Boltzmann equation in r2SCAN run on magnesium rhodium oxide (MgRh2O4) [#10], temperature: 300, grain: 20 finished: orientation-averaged phonon thermal conductivity at room temperature from r²SCAN Boltzmann transport calculations = 18.75 W/(m K), lowest directional κL at room temperature (r2SCAN, phonon BTE) = 6.23 W/(m K), ratio of largest to smallest principal lattice thermal conductivity at room temperature from the phonon Boltzmann equation at the r²SCAN level = 4.31, average relative linewidth ⟨Γ/ω⟩ at room temperature from the r2SCAN phonon Boltzmann equation = 1.7 %, off-diagonal share of the lattice thermal conductivity at room temperature from r2SCAN Boltzmann transport = 2 %, κL (r2SCAN, T = 300 K, grain size 20 nm) = 7.9 W/(m K)
Boltzmann equation in r2SCAN run on thorium nitride fluoride (ThNF) [#129], temperature: 300 finished: orientation-averaged phonon thermal conductivity at room temperature from r²SCAN Boltzmann transport calculations = 7.50 W/(m K)